Computed values

Al2PAs (space group R3m)
functional: GGA-PBEsol
harmonic average of the effective mass of holes over crystal directions: 0.283 m_0
G_VRH: 42.48 GPa
VRH Young's modulus: 108.1 GPa
elastic constant C11: 144.2 GPa
elastic constant C12: 51.23 GPa

trigonal Ca2NF (space group P-3m1)
functional: GGA-PBEsol
remark: doubtful
harmonic average of the effective mass of holes over crystal directions: 1.254 m_0

tetragonal Zn4GeSiO8 (space group I-4), uniaxial [001] strain of -0.75%
functional: GGA-PBEsol
remark: doubtful
harmonic average of the effective mass of holes over crystal directions: 2.799 m_0

monoclinic HfO2, under biaxial strain of -1% in the (001) plane
functional: GGA-PBE
remark: doubtful
harmonic average of the effective mass of holes over crystal directions: 2.576 m_0

tetragonal Sn2InTaO6 (space group P4/mmm)
functional: r2SCAN+rVV10
harmonic average of the effective mass of holes over crystal directions: 0.674 m_0

beta-tridymite SiO2 (space group P63/mmc), +2.4% biaxial strain in the (0001) plane
functional: AM05
remark: doubtful
harmonic average of the effective mass of holes over crystal directions: 1.458 m_0

tetragonal Y3Si6N11 (space group P4bm), under biaxial strain of +3% in the (001) plane
functional: GFN1-xTB (tight binding)
remark: doubtful
harmonic average of the effective mass of holes over crystal directions: 4.251 m_0

cubic ordered In0.75Ga0.25P (space group P-43m), under biaxial strain of -3% in the (001) plane
functional: GLLB-SC
harmonic average of the effective mass of holes over crystal directions: 0.218 m_0